{"compound": "ZrCuGaGe", "space_group": "P4/nmm", "system": "Zn_Cu, 1 in 8", "method": "SOGGA", "substitution energy [eV]": -0.01}
{"compound": "CaNb2Ir2", "space_group": "I4/mmm", "system": "Ta substituting for Nb, 1 in 10", "method": "PBEsol", "substitution energy [eV]": -0.13}
{"compound": "CaNi4O8", "space_group": "R-3m", "system": "Co_Ni (site 1 of 2), 1 in 8", "method": "r2SCAN", "remark": "doubtful: it includes the strain energy of another functional's geometry", "substitution energy [eV]": -0.71}
{"compound": "In3PAs2", "space_group": "Pm", "system": "Te substituting for P (site 1 of 2), 1 in 4", "method": "HSE06", "remark": "doubtful: it includes the strain energy of another functional's geometry", "substitution energy [eV]": 0.69}
{"compound": "CaCu2O3", "space_group": "Pmmn", "system": "La substituting for Ca, 1 in 8", "method": "PBEsol", "substitution energy [eV]": -1.38}
{"compound": "A-type gadolinium sesquioxide", "system": "Sc_Gd, 1 in 12", "method": "PBEsol", "substitution energy [eV]": 0.21}
{"compound": "NbMo3", "space_group": "P4/mmm", "system": "Sn_Nb, 1 in 8", "method": "r2SCAN", "substitution energy [eV]": 1.47}
{"compound": "Mn2IrRhCo2Al2", "space_group": "P-4m2", "system": "In_Ir, 1 in 4", "method": "r2SCAN", "substitution energy [eV]": 1.71}
{"compound": "magnesium boronitride", "space_group": "P4/mmm", "system": "Sn_B, 1 in 4", "method": "PET-OMat-S (machine-learned potential)", "substitution energy [eV]": 5.62}
{"compound": "antifluorite dimagnesium silicide", "system": "S_Si, 1 in 16", "method": "vdW-DF", "remark": "doubtful: it includes the strain energy of another functional's geometry", "substitution energy [eV]": -1.28}
{"compound": "Hf2ZrTiN4", "space_group": "P3m1", "system": "O_N (next to 6 Hf), 1 in 16", "method": "MACE-MPA-0 (machine-learned potential)", "substitution energy [eV]": -1.69}
{"compound": "copper zinc tin sulphide", "space_group": "I-42m", "system": "Ag_Zn, 1 in 4", "method": "BEEF-vdW", "remark": "doubtful: it includes the strain energy of another functional's geometry", "substitution energy [eV]": 1.50}
{"compound": "In3AlP2As2", "space_group": "Cmm2", "system": "S_As, 1 in 8", "method": "r2SCAN", "substitution energy [eV]": 0.41}
{"compound": "CaRuFeSi2", "space_group": "I-4m2", "system": "Cu substituting for Fe, 1 in 5", "method": "HSE06", "remark": "doubtful: it includes the strain energy of another functional's geometry", "substitution energy [eV]": -1.61}
{"compound": "Hf2TiS4Se2", "space_group": "P-3m1", "system": "Bi_Se, 1 in 8", "method": "r2SCAN+D3(BJ)", "substitution energy [eV]": 2.80}
{"compound": "BiGaO2S", "space_group": "P4mm", "system": "Te_S, 1 in 6", "method": "HSE06", "remark": "doubtful: it includes the strain energy of another functional's geometry", "substitution energy [eV]": 1.57}
{"compound": "HfZr3S4Se4", "space_group": "P3", "system": "Sb substituting for S (next to 1 Hf and 2 Zr), 1 in 12", "method": "rVV10", "remark": "doubtful", "substitution energy [eV]": 3.18}
{"compound": "Cd2Zn2SeTe3", "space_group": "C2", "system": "Sb_Te (site 1 of 2), 1 in 12", "method": "PBEsol", "substitution energy [eV]": 1.58}
{"compound": "In2SbBi", "space_group": "P-4m2", "system": "Mg_In, 1 in 16", "method": "PET-MAD-S 1.6 (machine-learned potential)", "substitution energy [eV]": -0.05}
{"compound": "AlGa", "space_group": "Amm2", "system": "Cd substituting for Al (next to 8 Al and 2 Ga), 1 in 15", "method": "r2SCAN", "substitution energy [eV]": 0.38}
{"compound": "Ba2MgUO6", "space_group": "Fm-3m", "system": "N_O, 1 in 18", "method": "vdW-DF2", "remark": "doubtful: it includes the strain energy of another functional's geometry", "substitution energy [eV]": 5.69}
{"compound": "Ag5Bi2O6", "space_group": "P-31m", "system": "Cu_Ag (3-fold site), 1 in 15", "method": "rev-vdW-DF2", "remark": "doubtful: it includes the strain energy of another functional's geometry", "substitution energy [eV]": -0.27}
{"compound": "ZrRhNiIn", "space_group": "F-43m", "system": "Ag_In, 1 in 8", "method": "HSE06", "remark": "doubtful: it includes the strain energy of another functional's geometry", "substitution energy [eV]": 1.22}
{"compound": "stannite copper cadmium germanium selenide", "system": "Mg_Ge, 1 in 5", "method": "HSE06", "remark": "doubtful: it includes the strain energy of another functional's geometry", "substitution energy [eV]": -0.12}